Q: What does r²SCAN give for tetragonal Sr2AgZn4In3 (No. 115)?
A: The width of hyperbolic range is 0.00 eV and the mean interband ε2 from 800 to 2500 nm is 32.

Task: estimate the r²SCAN+U result for monoclinic indium manganite (MnInO3) (No. 11).
Answer: distance to the next valence band of its spin 0.00 eV